Calculated properties

| compound | symmetry | theory | result |
|---|---|---|---|
| Ni8Zn2Sn | #12 | r2SCAN | elastic constant (C11) 296 GPa; elastic constant (C12) 154 GPa; elastic constant (C13) 104 GPa; elastic constant (C22) 242 GPa; elastic constant (C23) 153 GPa; elastic constant (C33) 295 GPa |
| CdSnSb2 | I-42d | r2SCAN+rVV10 | elastic constant (C11) 62.3 GPa; elastic constant (C12) 36.2 GPa; elastic constant (C13) 36.4 GPa; elastic constant (C33) 61.5 GPa; elastic constant (C44) 27.2 GPa; elastic constant (C66) 26.7 GPa |
| Ag2TeSeS2 | Cc | r2SCAN | elastic constant (C44) 11.9 GPa; elastic constant (C55) 9.8 GPa; elastic constant (C66) 15.6 GPa; elastic constant (C15) 2.8 GPa; elastic constant (C25) -5.9 GPa; elastic constant (C35) -10.0 GPa |
| ZrNb5C5 | #12 | r2SCAN | elastic constant (C46) -1.6 GPa |
| Lu2CuB4O10 | #14 | r2SCAN | elastic constant (C44) 131 GPa; elastic constant (C55) 117 GPa; elastic constant (C66) 102 GPa; elastic constant (C15) 11.1 GPa; elastic constant (C25) 3.5 GPa; elastic constant (C35) 1.0 GPa |
| Sc6TiIn5 | #65 | r2SCAN | elastic constant (C44) 64.5 GPa; elastic constant (C55) 67.7 GPa; elastic constant (C66) 15.7 GPa |
| Ca2Mg3Au2Ga | #8 | r2SCAN | elastic constant (C44) 45.5 GPa; elastic constant (C55) 18.8 GPa; elastic constant (C66) 27.5 GPa; elastic constant (C15) -3.7 GPa; elastic constant (C25) 2.4 GPa; elastic constant (C35) -3.6 GPa |
| MgPt9Sn2 | #123 | r2SCAN | elastic constant (C11) 303 GPa; elastic constant (C12) 174 GPa; elastic constant (C13) 176 GPa; elastic constant (C33) 298 GPa; elastic constant (C44) 83.3 GPa; elastic constant (C66) 89.3 GPa |
| silver hexafluoroaluminate | #12 | r2SCAN | elastic constant (C46) -1.8 GPa |
| BiVO4 | Cmcm | r2SCAN | elastic constant (C44) 35.2 GPa; elastic constant (C55) 48.8 GPa; elastic constant (C66) 14.6 GPa |
| BaMg3(CO3)4 | #155 | r2SCAN | elastic constant (C11) 196 GPa; elastic constant (C12) 89.1 GPa; elastic constant (C13) 63.3 GPa; elastic constant (C33) 111 GPa; elastic constant (C44) 37.9 GPa; elastic constant (C14) 16.3 GPa |
| NaPd3H2 | #65 | r2SCAN | elastic constant (C11) 209 GPa; elastic constant (C12) 79.1 GPa; elastic constant (C22) 158 GPa; elastic constant (C23) 81.2 GPa; elastic constant (C33) 228 GPa; elastic constant (C44) 38.4 GPa |